Computed values

| Compound | Space group | System | Theory | Remark | Result |
|---|---|---|---|---|---|
| SbSc4SnTe2 | P2/m | Br incorporated on the Te sublattice (BrTe) (site 1 of 2), 25% Br | HLE17 | - | density of states within about 0.4 eV of the Fermi energy 0.631 states/eV per atom |
| gamma-Ba4O9Ta2 | P6_3/m | Cd incorporated on the Ta sublattice (CdTa), 1 in 4 | PBEsol+SOC | - | total spin moment per cell 2.996 μ_B; maximum spin magnetic moment on a single atom 0.501 μ_B; largest absolute orbital contribution to an atom's magnetic moment 0.024 μ_B |
| Cr4AuGaC2 | P-6m2 | (11-20) surface, 5.7 Å film | GGA-PBEsol | - | surface energy 2.60 J/m2 |
| CaO2Zn(10-10) | P3_121 | 11.0 Å film | HSE | - | EA 2.00 eV |
| RuSc2Zn2(110) | I4/mmm | 4.5 Å film | HISS | doubtful | density of states within about 0.2 eV of the Fermi energy 0.602 states/eV per atom |
| Mo5Ta3 | I4mm | neutral vacancy on the Mo sublattice (VMo) (site 4 of 4), 32-atom cell | HSE | - | density of states within about 0.4 eV of the Fermi energy 0.536 states/eV per atom |
| CoNiTe4(010) | C2/m | 7.7 Å film | AM05 | - | theoretical VBM–CBM gap 0.00 eV |
| FeB-type GeZr(001) | - | 13.4 Å film | TASK | - | work function φ 3.17 eV |
| Mg3ZrIr4 | P4/mmm | Ru substituting for Ir, 1 in 16 | GGA-PBEsol | - | substitution energy 1.08 eV |
| GaPt2Si | P2_1/m | neutral Ga-on-Si antisite (GaSi), 32-atom cell, from the pure elements | PET-MAD-S 1.6 (machine-learned potential) | - | ΔEf 0.01 eV |
| Mo3NbSSe7 | P3m1 | - | DFT-LDA | - | density of states within about 0.4 eV of the Fermi energy 0.224 states/eV per atom |
| InSn2Te4(110) | I-42d | 7.4 Å film | HSE | - | theoretical VBM–CBM gap 0.00 eV |
| CHf2Zn | R-3m | - | PET-MAD-S 1.6 (machine-learned potential) | - | volume 16.0 A^3/atom |
| La2NiY(110) | P4mm | 7.4 Å film | r²SCAN | - | theoretical VBM–CBM gap 0.00 eV |
| ordered CdSe0.8Te0.2(100) | I-4 | 4.9 Å film | HSE03 | - | valence band maximum below the vacuum level 6.00 eV |
| In4SSe2Te | Pm | Sn incorporated on the In sublattice (SnIn) (site 4 of 8), 1 in 16 | DFT-LDA | doubtful: it includes the strain energy of another functional's geometry | substitution energy 1.16 eV |
| Fe2Ir2Pt3Rh2 | Cm | - | r²SCAN | not the ground state | density of states within about 0.4 eV of the Fermi energy 0.921 states/eV per atom; spin polarisation in the vicinity of the Fermi level 0.27 %; maximum spin magnetic moment on a single atom 3.439 μ_B |
| Ni2Sb2Sr | P4/nmm | neutral vacancy on the Ni sublattice (VNi) (5-fold site), 30-atom cell, from the pure elements | r²SCAN | - | ΔEf 0.35 eV |
| C4CrMo5N6Ta4 | Cm | middle pair | OFR2 | - | density of states within about 0.4 eV of the Fermi energy 0.204 states/eV per atom; spin polarisation in the vicinity of the Fermi level 16.64 %; total spin moment per cell 1.495 μ_B; maximum spin magnetic moment on a single atom 1.935 μ_B |
| AlPd2Pt | P4/mmm | - | GGA-PBEsol | - | density of states within about 0.4 eV of the Fermi energy 0.716 states/eV per atom; GH 73.48 GPa; modulus of elasticity (Hill average) 197.6 GPa; enthalpy of mixing ΔH_mix from the Pm-3m end members Pt3Al and Pd3Al -3.503 meV per atom; ν (Hill average) 0.344; aggregate compressional wave velocity VP 4.958 km s⁻¹ |
| BaIrGe3 | I4mm | As substituting for Ge (4-fold site), 1 in 15 | r2SCAN+rVV10 | - | substitution energy -0.35 eV |
| GdO2 | C2/m | - | r²SCAN | - | maximum spin magnetic moment on a single atom 6.916 μ_B |
| Co7Pt | Fm-3m | - | SCAN | - | net spin moment 1.69 μB per atom |
| MnIr2Ga | Fm-3m | - | r²SCAN | - | density of states within about 0.4 eV of the Fermi energy 0.508 states/eV per atom; spin polarisation in the vicinity of the Fermi level 83.31 %; maximum spin magnetic moment on a single atom 3.722 μ_B |
| Cs2S4SrZn2(010) | C2/m | 4.1 Å film | r²SCAN | - | valence band maximum below the vacuum level 3.96 eV |
| Y2CN2O2 | P63/mmc | neutral O interstitial, 42-atom cell, from the pure elements | GGA-PBEsol | - | ΔEf 0.58 eV |
| ordered MgTe0.25S0.75 | Cm | - | PET-OMAD-S (machine-learned potential) | - | GH 14.98 GPa; modulus of elasticity (Hill average) 40.75 GPa; ω_max(Γ) of the simulation cell 337.9 cm-1; enthalpy of mixing ΔH_mix from the P63mc end members MgTe and MgS 41.42 meV per atom; ν (Hill average) 0.360; aggregate compressional wave velocity VP 5.059 km s⁻¹ |
| YScHf2P4 | P2/m | As substituting for P (next to 3 Hf, 1 Sc and 2 Y), 1 in 16 | HSE | - | density of states within about 0.4 eV of the Fermi energy 0.278 states/eV per atom |
| Al3AsSb2 | P63mc | neutral Al-on-As antisite, 48-atom cell, from the pure elements | r2SCAN+D4 | doubtful: it includes the strain energy of another functional's geometry | ΔEf 3.36 eV |
| Cd4Hg3Te7 | Imm2 | neutral Te-on-Hg antisite (site 2 of 3), 28-atom cell | GGA-PBEsol | - | average nearest-neighbor outward relaxation at the defect site 0.139 Å; largest displacement of a host atom 0.798 Å |
| InMgNi | Pnma | - | HSE03 | - | density of states within about 0.4 eV of the Fermi energy 0.390 states/eV per atom |
| SrPO3F | P21/c | (001) surface, 6.9 Å film | HSEsol | - | theoretical VBM–CBM gap 6.62 eV |